Computed values

Compound; Space group; Case; Functional; Result
KMgScN2; P-4m2; uniaxial strain ∥ [001]: +2.4%; DFT-PBEsol; lowest zone-centre optic mode frequency (negative when imaginary) 46.65 cm-1
Ti2RuIrO8; Cmm2; -1% uniaxial strain along [010]; DFT-PBE; magnetization M 0.1 Bohr magnetons per atom